Calculated properties

DFT-r2SCAN run on CoNi2RuSi8 (#10) finished: density of states within about 0.4 eV of the Fermi level = 0.220 states/eV per atom
DFT-PBEsol run on MgCo6P4 (P-6m2), -1% uniaxial strain along [0001] finished: density of states within about 0.4 eV of the Fermi level = 0.571 states/eV per atom, energy relative to the unstrained cell = 0.678 meV/atom, uniaxial stress, positive in tension = -2.282 GPa